Computed values

[optB86b-vdW] B6As3PSb2 (space group No. 1): direction-averaged hole mass m_h (harmonic mean) = 0.245 mₑ
[DFT (LDA)] ScCuTe2 (space group No. 160) (remark: doubtful: the gap is so narrow that the bands may be inverted): direction-averaged hole mass m_h (harmonic mean) = 0.590 mₑ
[rVV10] CuAu-type In0.5Ga0.5P: average volume per atom = 23.8 Å^3/atom
[DFT (r2SCAN)] CdLi4N2 (space group No. 166) (remark: doubtful): enthalpy of formation = -0.35 eV/atom
[DFT-PBEsol] ScPtBi (space group F-43m): average volume per atom = 22.3 Å^3/atom
[optB88-vdW] Mg3Sc2Ru (space group P4/mmm): density of electronic states g(E) within roughly 0.2 eV on either side of the Fermi level = 0.468 states/eV per atom
[DFT (r2SCAN)] Sc2AlN3 (space group I4/mmm), +2% biaxial strain in the (001) plane, other dimensions held: E_strained − E_unstrained = 11.97 meV/atom, mean biaxial stress (tension positive) = 8.982 GPa
[DFT-PBEsol] PdAg3Ta2 (space group No. 6): polycrystalline longitudinal sound velocity = 4.461 km/s, transverse elastic wave velocity in the polycrystal = 2.156 km/s, Debye temperature Θ_D from the average sound velocity = 284.3 K
[DFT (r2SCAN)] TiAg2BeSe4 (space group No. 121): enthalpy of formation = -0.66 eV/atom
[DFT-PBEsol] Sn8Co3Fe (space group No. 89): average volume per atom = 17.7 Å^3/atom
[DFT-PBEsol] Ca2Cs4TeS3 (space group No. 8): average high-frequency dielectric constant = 3.798, static refractive index n(0) averaged over directions = 1.949
[DFT (LDA)] C3Si5 (space group No. 121): average volume per atom = 12.2 Å^3/atom
[HISS] Co3Si (space group No. 194), (10-10) plane strained biaxially by +2%: density of electronic states g(E) within roughly 0.2 eV on either side of the Fermi level = 0.448 states/eV per atom, E_strained − E_unstrained = 13.80 meV/atom, mean biaxial stress (tension positive) = 10.89 GPa
[rev-vdW-DF2] GeGaAsTe (space group P3m1): enthalpy of formation = -0.13 eV/atom
[vdW-DF2] Ni4LaSc (space group No. 216): density of electronic states g(E) within roughly 0.2 eV on either side of the Fermi level = 0.541 states/eV per atom
[vdW-DF-cx] ScMg3 (space group No. 194): average volume per atom = 22.7 Å^3/atom
[PET-OMAD-S (machine-learned potential)] InKS2 (space group No. 166): minimum optical phonon frequency ω_min at the Γ point (imaginary modes negative) = 97.51 cm^-1, average lattice thermal conductivity at room temperature = 2.491 W/(m K), κ_ph(300 K) perpendicular to the c axis = 2.726 W/(m K), κ_L,c(300 K) = 2.021 W/(m K), mean κ_lat of the monoisotopic crystal at room temperature = 2.498 W/(m K)
[DFT-PBEsol] FeRh2Sb (space group I4/mmm): density of electronic states g(E) within roughly 0.2 eV on either side of the Fermi level = 0.810 states/eV per atom, Fermi-surface average of v_F = 3.000 10⁵ m/s, spin polarization near the Fermi level = -55.76 %, largest on-site spin moment = 2.871 μ_B
[PET-OMat-S (machine-learned potential)] chalcopyrite CuBSe2, (100) plane strained biaxially by -1.5% (remark: without LO-TO splitting): top zone-centre optical mode = 578 cm^-1
[SCAN] TlNa2KBrCl3 (space group No. 6): electron band mass = 0.78 mₑ
[AM05] LuScAsTe (space group R3m): average volume per atom = 23.3 Å^3/atom
[mTASK] Ga3In3Y2As8 (space group No. 156): direction-averaged hole mass m_h (harmonic mean) = 0.228 mₑ
[SG4] SnSTe (space group No. 24): average volume per atom = 32.6 Å^3/atom
[DFT-PBEsol] TaMoCN (space group No. 157): enthalpy of formation = -0.60 eV/atom